1. Cu3Ag3Sn2 (space group P21/m), 2 + 2 superlattice: DFT-r2SCAN mean Cu–neighbor distance (12 nearest neighbors) 2.815 Å, mean Ag–neighbor distance (12 nearest neighbors) 2.910 Å
2. Al$_{10}$IrCu (space group Pmmm, orthorhombic), superlattice period 2 + 2: DFT-r2SCAN mean Cu–neighbor distance (12 nearest neighbors) 2.658 Å
3. Pb$_2$AgCuNi$_4$ (space group P2$_1$/m, monoclinic), superlattice period 2 + 2: DFT-r2SCAN mean Cu–neighbor distance (12 nearest neighbors) 2.726 Å, mean Ag–neighbor distance (12 nearest neighbors) 2.835 Å